First-principles data

At the r2SCAN+rVV10 level, Pb2SiSe4 in P21/c shows an E_f of -0.61 eV per atom.
At the r²SCAN level, V2WCr3 in #65 shows an E_f of 0.05 eV per atom.